Calculated properties

[HSE06 hybrid DFT] BiZn4CsAs2 in No. 123, at 2 GPa: lowest q = 0 optical phonon frequency ν_opt (minus sign if imaginary) = -37.04 1/cm
[HISS] HgZn6Se3Te4 in No. 160: computed Eg = 0.9 eV
[r2SCAN meta-GGA] Mn2Co3Tl in Cmmm, on the lattice of Mn2Co3Al: near-Fermi-level density of states (DOS, window half-width ≈ 0.2 eV) = 0.694 states/eV per atom, spin polarisation of the electronic states near the Fermi level = 15.40 %, maximum site-projected spin moment = 3.068 μB
[DFT (PBEsol)] Ga2Ag2Ba in No. 139: near-Fermi-level density of states (DOS, window half-width ≈ 0.2 eV) = 0.590 states/eV per atom, GH = 20.52 GPa, Hill-averaged Young's modulus = 55.24 GPa, C11 = 108.9 GPa, C12 = 19.73 GPa, C13 = 49.11 GPa
[r2SCAN meta-GGA] PbSnS2 in No. 166: average volume per atom = 26 Å3/atom
[SOGGA] Si3C in No. 156, at 9 GPa: near-Fermi-level density of states (DOS, window half-width ≈ 0.4 eV) = 0.300 states/eV per atom
[DFT (PBEsol)] BaBr3 in No. 2: average volume per atom = 39 Å3/atom
[WC] CuPtSb2 in No. 164: computed Eg = 0.0 eV
[PET-MAD-S 1.6 (machine-learned potential)] MgCuTeF in P4/nmm (remark: without LO-TO splitting): highest-frequency Γ mode without LO–TO splitting = 316 1/cm
[HSE06 hybrid DFT] Cs2AlBr5 in P4/mmm: computed direct gap Eg,dir = 3.844 eV
[HSE06 hybrid DFT] Sr2CdO3 in Immm: computed Eg = 1.9 eV
[r²SCAN+SOC] HgNa2SiS2Se2 in No. 42: electron band mass = 0.22 m0
[HSE06 hybrid DFT] A15 GaV3, +1.8% shear strain between [110] and [001] (remark: doubtful: the cells may differ in a second way, such as a distortion that only some of them made, so their differences needn't come from the stated change; without LO-TO splitting): highest-frequency Γ mode without LO–TO splitting = 270 1/cm
[ωB97X] Zn3Ga3Te2SeI3 in P31m, on the lattice of Hg3Ga3Te2SeI3: computed direct gap Eg,dir = 5.926 eV
[PET-OMat-S (machine-learned potential)] Pd2TiHf3 in No. 99: C44 = 63.77 GPa, ν_VRH = 0.340, longitudinal sound velocity vl (polycrystalline) = 4.057 km/s, transverse elastic wave velocity in the polycrystal = 2.000 km/s, θD from elastic constants = 251.8 K
[r²SCAN+SOC] AlGaMg6 in No. 123: formation enthalpy = 0.0 eV per atom
[DFT (PBEsol)] Li3PSSe3 in No. 8: formation enthalpy = -0.8 eV per atom
[DFT-LDA] ZnSiO3 in No. 12 (remark: doubtful: it includes the strain energy of another functional's geometry): formation enthalpy = -2.5 eV per atom [experimental value: ZnSiO3 (phase not stated): formation enthalpy -1232 kJ/mol (298 K)]
[DFT (PBEsol)] Sn2CdSrP4 in No. 82: GH = 9.52 GPa, Hill-averaged Young's modulus = 26.73 GPa, C11 = 79.44 GPa, C12 = 48.30 GPa, C13 = 47.37 GPa
[r2SCAN meta-GGA] TiGd3O in No. 115, on the lattice of Gd3ZrO: magnetic moment = 0.4 μB/atom
[MACE-MPA-0 (machine-learned potential)] ScYO2H2 in No. 115 (remark: without LO-TO splitting): highest-frequency Γ mode without LO–TO splitting = 1193 1/cm
[vdW-DF3-opt1] AuAlSiSe4 in I-4: C13 = 36.57 GPa, C33 = 65.94 GPa, C44 = 28.34 GPa, ν_VRH = 0.287, longitudinal sound velocity vl (polycrystalline) = 3.605 km/s, transverse elastic wave velocity in the polycrystal = 1.972 km/s
[DFT (PBEsol)] Y8Si5C in No. 82: average volume per atom = 22 Å3/atom
[PET-OMat-S (machine-learned potential)] TiSi2C3 in No. 156: K0 = 184 GPa